BP (space group F-43m, #216), shear plane (111), shear direction [1-10], remaining stresses zero by r²SCAN → length of the most stretched B–P bond at 0% shear strain 1.964 Å, length of the most stretched B–P bond at 1.4% shear strain 1.964 Å, length of the most stretched B–P bond at 3.5% shear strain 1.965 Å, length of the most stretched B–P bond at 7% shear strain 1.970 Å, length of the most stretched B–P bond at 10.5% shear strain 1.977 Å, length of the most stretched B–P bond at 14% shear strain 1.988 Å
Al₁/h-BN monolayer (single adatom) by rev-vdW-DF2 (remark: the same calculation in r2SCAN+rVV10 missed its lab check on barriers) → ΔE_hop, easy direction 0.031 eV
glassy WO3, reaction W-O + HCl → W-Cl + H-O of one molecule with one W-O bond, single typical site, bond length 1.93 Å, target W coordination: 6 O, leaving O coordination: 2 W, bond angle at O: 109°, molecule alongside but not yet reacted by r2SCAN+rVV10 (remark: a learned potential made the glass; its cells are open ones, with large voids) → d(W–O) between the attacked and leaving atoms 1.93 Å, separation between the W under attack and the incoming molecule's Cl 4.34 Å, Cl(molecule)–H(transferred) distance 1.29 Å, r(leaving O···transferred H) 3.01 Å
surface obtained by adding 1.2 Cl atoms per nm² to bare W(110), recoil ejection of WCl from the surface, collective kick of the WCl unit (shared ligands in) along the surface normal, outward, 10 W–W and 2 Cl–W bonds to the surface, W at −1.91 Å relative to the highest atom, 0.85 nm² cell, 0 K, one 11.95 eV trajectory by r2SCAN molecular dynamics → largest displacement of any substrate atom when the WCl fragment breaks free of the surface 0.19 Å
wurtzite AlN, substitutional Zr on the Al site complexed with a N vacancy defect (ZrAl–VN), charge -1, spin 1/2, about Cs symmetry, nucleus: Zr with 4 N at 2.12 to 2.86 Å, part of the defect and with the most spin by HSE (remark: not checked against measurements) → ⁹¹Zr quadrupole coupling constant CQ -11.4 MHz, EFG asymmetry (Vxx − Vyy)/Vzz 0.61
H3PO4-induced splitting of AlCl2(H2O)-SbH2 (AlSb model cluster) at its Al–Sb bond under aqueous conditions, microsolvated by 3 extra waters, 1 mol/L etchant, metal binds the entering ligand first by ωB97M-V/SMD//B3LYP-D4 (remark: this method missed its lab check; the change with temperature is unreliable; the metal has fewer neighbors than in many solids, so may react far more easily than its film; the metal may hold too few waters; ωB97M-V's barriers on metals are below measured ones) → activation free energy at 80 °C (largest rise from the reactants or any earlier minimum) 37.2 kJ mol⁻¹, base-10 logarithm of the per-bond Eyring rate in s⁻¹ at 80 °C and an etchant concentration of 1 mol L⁻¹ 7.4, activation free energy at 160 °C (largest rise from the reactants or any earlier minimum) 55.1 kJ mol⁻¹, base-10 logarithm of the per-bond Eyring rate in s⁻¹ at 160 °C and an etchant concentration of 1 mol L⁻¹ 6.3
ZnTe (space group F-43m), P on Te's site next to a vacancy of Zn, in its lowest form at each charge by HSE (remark: the pair may not be bound; not checked against measurements) → change in defect formation energy at -1.5% volumetric strain under hydrostatic deformation, charge state -2, Fermi level at the VBM -122 meV, change in defect formation energy at +1.5% volumetric strain under hydrostatic deformation, charge state -2, Fermi level at the VBM 104 meV, strain-induced change in formation energy of the defect in charge state -2 with the Fermi level at the valence band maximum, most favourable orientation, (001) biaxial strain of -2% -290 meV, strain-induced change in formation energy of the defect in charge state -2 with the Fermi level at the valence band maximum, most favourable orientation, (001) biaxial strain of +2% -85 meV, ΔE_form (-1% strain, uniaxial stress ∥ [110], q = -2, EF at VBM, most stable orientation) -132 meV, ΔE_form (+1% strain, uniaxial stress ∥ [110], q = -2, EF at VBM, most stable orientation) -18 meV
bare a-InGaZnO4, band of the rock of CH3 bonded to Al (the 2nd highest in wavenumber of 4 such; one mode per cell) at the reacting site before the step AlMe2* → AlMe* + Me* (earlier: AlMe3 monomer dissociates at its bond to Me), simulation cell of 1.2 nm² by r2SCAN+rVV10 (remark: not checked against measurements; one small patch, and a learned potential made the glass) → IIR per cell (E ⊥ surface) 21 km/mol